{"formula": "CoSi2", "sg": "Fm-3m, No. 225", "case": "Au dissolved, rich limits set by the pure elements or spontaneous vacancies, ignoring other compounds", "xc": "DFT-r2SCAN", "remark": "this method missed its lab check; this route is in doubt", "activation energy for Si-vacancy-mediated diffusion at equilibrium under Co-rich conditions, referenced to the most stable site [eV]": 2.51, "activation energy for Si-vacancy-mediated diffusion at equilibrium under Si-rich conditions, referenced to the most stable site [eV]": 4.64}
{"formula": "NiSi", "sg": "Pnma, No. 62", "case": "Ga dissolved, rich limits set by the pure elements or spontaneous vacancies, ignoring other compounds", "xc": "RPBE on r2SCAN geometries", "remark": "the same calculation in r2SCAN missed its lab check; this route is in doubt", "activation energy for Si-vacancy-mediated diffusion at equilibrium under Ni-rich conditions, referenced to the most stable site [eV]": 1.97, "activation energy for Si-vacancy-mediated diffusion at equilibrium under Si-rich conditions, referenced to the most stable site [eV]": 2.90}